Calculated properties

Calculations on the gas-phase reaction GeCl3(OiPr) → GeCl3(OH) + propene with PBE0-D3(BJ) (remark: not checked against measurements) yield a ΔH‡ (298 K), one step of 217.2 kJ/mol and an entropy of activation at 298 K and 1 bar (one step) of 9 J/(mol K).
Calculations on the gas-phase reaction Hf(CH3O)(MeCp)2(CH3) → Hf(HCHO)(MeCp)2 + CH4 with optB88-vdW//PBE0-D3(BJ) (remark: the same calculation in ωB97M-V missed its lab check on main-group barriers) yield an enthalpy of activation at 298 K for a single step of 142.5 kJ/mol.
With r2SCAN-D4//ωB97X-D3(BJ), we obtain for the gas-phase reaction Si(CH3)2(N(CH3)2)2 + Si(OH)2(OSiH3)2 → Si(CH3)2(N(CH3)2)(OSi(OH)(OSiH3)2) + HN(CH3)2 (second reactant: a molecular model of a geminal silanol; surface modeled: silica) (remark: not checked against measurements; part of the path wasn't followed, so the barrier may be higher) a ΔH‡(298 K) relative to separated reactants on the singlet surface of 20.4 kJ/mol.
With r2SCAN-D4//ωB97M-V, we obtain for the gas-phase reaction Mo(NtBu)2(StBu)2 → Mo(NtBu)2(SH)(StBu) + Me2C=CH2 (remark: not checked against measurements) a ΔH‡ (298 K), one step of 175.4 kJ/mol.
Calculations on the gas-phase reaction Ti(OMe)4 + HF → TiF(OMe)3 + MeOH with ωB97M-V//PBE0-D3(BJ) (remark: not checked against measurements; the reactants first form a complex; the barrier from the reactants' complex may be much higher) yield a one-step activation enthalpy at 298 K relative to the separated reactants of -29.4 kJ/mol, a Gibbs free energy of activation at 298 K and 1 bar (one step, relative to separated reactants) of 18 kJ/mol, a Gibbs free energy of activation at 500 K and 1 bar (one step, relative to separated reactants) of 48 kJ/mol and a Gibbs free energy of activation at 700 K and 1 bar (one step, relative to separated reactants) of 77 kJ/mol.
With ωB97M-V, we obtain for the gas-phase reaction CoCl2(tmeda) + H2 → CoHCl(tmeda) + HCl (tmeda: tetramethylethylenediamine) (remark: not checked against measurements; the saddle lies below the separated products; oxidative addition wasn't searched) a one-step activation enthalpy at 298 K relative to the separated reactants of 123.7 kJ/mol, a Gibbs free energy of activation at 298 K and 1 bar (one step, relative to separated reactants) of 158 kJ/mol, a Gibbs free energy of activation at 500 K and 1 bar (one step, relative to separated reactants) of 182 kJ/mol, a Gibbs free energy of activation at 700 K and 1 bar (one step, relative to separated reactants) of 207 kJ/mol and a ΔS^‡ of the elementary step at 298 K and 1 bar, vs. separated reactants of -115 J/(mol K).
With ωB97M-V//PBE0-D3(BJ), we obtain for the gas-phase reaction Y(OEt)3 → Y(OH)(OEt)2 + C2H4 (remark: not checked against measurements) a ΔH‡ (298 K), one step of 276.6 kJ/mol, an activation Gibbs energy ΔG‡ at 298 K and 1 bar for a single step of 276 kJ/mol, an activation Gibbs energy ΔG‡ at 500 K and 1 bar for a single step of 276 kJ/mol and an activation Gibbs energy ΔG‡ at 700 K and 1 bar for a single step of 275 kJ/mol.
Calculations on the gas-phase reaction MoF6 + SiH4 → MoHF5 + SiH3F with PBE0-D3(BJ) (remark: not checked against measurements) yield a one-step activation enthalpy at 298 K relative to the separated reactants of 89.3 kJ/mol and a ΔS^‡ of the elementary step at 298 K and 1 bar, vs. separated reactants of -134 J/(mol K).
With r2SCAN+rVV10//PBE0-D3(BJ), we obtain for the gas-phase reaction Al(CH3CH(CH2)CH3)2I → AlH(CH3CH(CH2)CH3)I + CH3C(CH2)CH3 (remark: the same calculation in ωB97M-V missed its lab check on main-group barriers; the saddle lies below the separated products) an enthalpy of activation at 298 K for a single step of 87.6 kJ/mol.
Calculations on the protolytic ligand substitution of NbF₅(g) with (CH₃)₂NNH₂(g) that produces Nb(CH₃N(CH₃)NH)F₄(g) and releases HF(g) with PW6B95-D3(BJ)//ωB97X-D3(BJ) (remark: the same calculation in ωB97M-V missed its lab check on activation energies; the saddle lies below the separated products) yield a ΔH‡(298 K) relative to separated reactants on the singlet surface of -4.5 kJ/mol.
Calculations on the gas-phase reaction Zn(C2H5)(acac) → Zn(C2H5)(CH3) + CH3C(O)CHCO (acac: acetylacetonate) with CCSD(T)//PBE0-D3(BJ) (remark: the same calculation in ωB97M-V missed its lab check on main-group barriers; a bond opens before this saddle, over an unknown barrier) yield an enthalpy of activation at 298 K for a single step of 242.5 kJ/mol.
With r2SCAN-D4//PBE0-D3(BJ), we obtain for the gas-phase reaction BiH2(NHtBu) → BiH + tBuNH2 (remark: not checked against measurements; the products need a change of spin) a ΔH‡ (298 K), one step of 129.8 kJ/mol.
With r2SCAN-D4//ωB97M-V, we obtain for the gas-phase reaction Zr(nPr)4 → ZrH(nPr)3 + propene (remark: not checked against measurements; the saddle lies below the separated products) a ΔH‡ (298 K), one step of 87.7 kJ/mol.
Calculations on the gas-phase reaction WF6 + NH3 → WF5(NH2) + HF with ωB97M-V//PBE0-D3(BJ) (remark: not checked against measurements; the barrier from the reactants' complex may be much higher) yield a one-step activation enthalpy at 298 K relative to the separated reactants of 88.1 kJ/mol, a Gibbs free energy of activation at 298 K and 1 bar (one step, relative to separated reactants) of 130 kJ/mol, a Gibbs free energy of activation at 500 K and 1 bar (one step, relative to separated reactants) of 159 kJ/mol and a Gibbs free energy of activation at 700 K and 1 bar (one step, relative to separated reactants) of 188 kJ/mol.
Calculations on the gas-phase reaction Al(CH3CH(CH2)CH3)3 → AlH(CH3CH(CH2)CH3)2 + CH3C(CH2)CH3 with ωB97M(2)//PBE0-D3(BJ) (remark: the same calculation in ωB97M-V missed its lab check on main-group barriers) yield an enthalpy of activation at 298 K for a single step of 109.7 kJ/mol.
Calculations on the gas-phase abstraction Al(CH3CH(CH3)O)(CH3)2 + CH3 → Al(CH3C(CH3)O)(CH3)2 + CH4 with ωB97M-V//ωB97X-D3(BJ) (remark: this method missed its lab check on activation energies) yield a ΔH‡(298 K) relative to separated reactants on the doublet surface of 29.4 kJ/mol.
With CCSD(T)//PBE0-D3(BJ), we obtain for the gas-phase reaction WHF4 → WF3 + HF (remark: not checked against measurements; the products need a change of spin) a ΔH‡ (298 K), one step of 190.3 kJ/mol.
Calculations on the gas-phase reaction Al(CH3CH(CH3)O)(CH3)2 + SiH(OSiH3)3 → Al(Si(OSiH3)3)(CH3CH(CH3)O)(CH3) + CH4 (second reactant: a molecular model of a hydride; surface modeled: silica) with r2SCAN-D4//ωB97X-D3(BJ) (remark: not checked against measurements; another of the model's groups binds in the highest saddle, which may lie too low) yield a ΔH‡(298 K) relative to separated reactants on the singlet surface of 117.2 kJ/mol.
Calculations on the gas-phase reaction MoCl4(PMe3)2 + NH3 → MoCl3(NH2)(PMe3)2 + HCl with ωB97M-V//PBE0-D3(BJ) (remark: not checked against measurements; a lower saddle may have been missed; the barrier from the reactants' complex may be much higher) yield a one-step activation enthalpy at 298 K relative to the separated reactants of 55.8 kJ/mol, a Gibbs free energy of activation at 298 K and 1 bar (one step, relative to separated reactants) of 107 kJ/mol, a Gibbs free energy of activation at 500 K and 1 bar (one step, relative to separated reactants) of 142 kJ/mol and a Gibbs free energy of activation at 700 K and 1 bar (one step, relative to separated reactants) of 177 kJ/mol.
With PBE0-D3(BJ)//ωB97X-D3(BJ), we obtain for the gas-phase reaction Hf(CH3O)3Cp + cyclo[NHSiH2NHSiH2] → Hf(NHSiH2NHSiH2(cyclo[CHCHCHCHCH]))(CH3O)3 (second reactant: a molecular model of a silazane ring of two Si; surface modeled: silicon nitride) (remark: not checked against measurements; another of the model's groups binds in the highest saddle, which may lie too low; a structure keeps a stray imaginary mode) a ΔH‡(298 K) relative to separated reactants on the singlet surface of 47.9 kJ/mol.
Calculations on the gas-phase reaction Al(CH3)ClF → AlCl + CH3F with CCSD(T)//PBE0-D3(BJ) (remark: the same calculation in ωB97M-V missed its lab check on main-group barriers) yield an enthalpy of activation at 298 K for a single step of 443.5 kJ/mol.
Calculations on the gas-phase abstraction Ti(N(CH3)2)4 + CH3 → Ti(CH3NCH2)(N(CH3)2)3 + CH4 with r2SCAN-D4//ωB97X-D3(BJ) (remark: the same calculation in ωB97M-V missed its lab check on activation energies) yield a ΔH‡(298 K) relative to separated reactants on the doublet surface of 13.6 kJ/mol.
Calculations on the gas-phase reaction Al(C2H5)2(hfac) → AlH(C2H5)(hfac) + C2H4 (hfac: hexafluoroacetylacetonate) with ωB97M-V//PBE0-D3(BJ) (remark: this method missed its lab check on main-group barriers) yield an enthalpy of activation at 298 K for a single step of 218.0 kJ/mol.
Calculations on the gas-phase reaction Si(nBu)(OMe)3 → SiH(OMe)3 + C4H8 (C4H8: 1-butene) with CCSD(T)//PBE0-D3(BJ) (remark: not checked against measurements) yield a ΔH‡ (298 K), one step of 325.9 kJ/mol.
Calculations on the gas-phase reaction Si(OH)(OtBu)3 + H2O → Si(OH)2(OtBu)2 + tBuOH with r2SCAN-D4//PBE0-D3(BJ) (remark: not checked against measurements; the barrier from the reactants' complex may be much higher) yield a one-step activation enthalpy at 298 K relative to the separated reactants of 97.4 kJ/mol.
Calculations on the gas-phase ligand-exchange reaction SiH$_2$Cl$_2$ + Zn(C$_2$H$_5$)$_2$ → SiH$_2$ClCH$_2$CH$_3$ + Zn(C$_2$H$_5$)Cl with CCSD(T)//ωB97X-D3(BJ) (remark: not checked against measurements; its basis overbinds saddles with such heavy atoms, so the barrier is probably too low) yield a ΔH‡(298 K) relative to separated reactants on the singlet surface of 75.1 kJ/mol.
Calculations on the gas-phase reaction GaH2(NEt2) → GaH2(NHEt) + C2H4 with ωB97M(2)//ωB97M-V (remark: not checked against measurements) yield a ΔH‡ (298 K), one step of 301.0 kJ/mol.
Calculations on the gas-phase reaction TaHI4 → TaI3 + HI with CCSD(T)//ωB97M-V (remark: not checked against measurements; the saddle lies below the separated products; the products need a change of spin) yield a ΔH‡ (298 K), one step of 224.3 kJ/mol.
With ωB97M-V//PBE0-D3(BJ), we obtain for the gas-phase reaction P(NEt2)3 → PH(NEt2)2 + EtN=CHMe (remark: not checked against measurements) a ΔH‡ (298 K), one step of 267.2 kJ/mol, an activation Gibbs energy ΔG‡ at 298 K and 1 bar for a single step of 267 kJ/mol, an activation Gibbs energy ΔG‡ at 500 K and 1 bar for a single step of 266 kJ/mol and an activation Gibbs energy ΔG‡ at 700 K and 1 bar for a single step of 265 kJ/mol.
With ωB97M-V//PBE0-D3(BJ), we obtain for the gas-phase reaction In(OtBu)3 → In(OH)(OtBu)2 + Me2C=CH2 (remark: not checked against measurements) a ΔH‡ (298 K), one step of 248.6 kJ/mol, an activation Gibbs energy ΔG‡ at 298 K and 1 bar for a single step of 240 kJ/mol, an activation Gibbs energy ΔG‡ at 500 K and 1 bar for a single step of 235 kJ/mol and an activation Gibbs energy ΔG‡ at 700 K and 1 bar for a single step of 229 kJ/mol.
Calculations on the gas-phase protolysis RhCl3 + HI → RhCl2I + HCl with r2SCAN-D4//ωB97X-D3(BJ) (remark: the same calculation in ωB97M-V missed its lab check on activation energies; a ground state's spin is unsure) yield a ΔH‡(298 K) relative to separated reactants on the singlet surface of -51.8 kJ/mol.
With CCSD(T)//ωB97X-D3(BJ), we obtain for the silylation channel of the gas-phase AlCl₃ + SiHCl₃ reaction leading to Al(SiCl₃)Cl₂ + HCl (remark: not checked against measurements) a ΔH‡(298 K) relative to separated reactants on the singlet surface of 174.7 kJ/mol.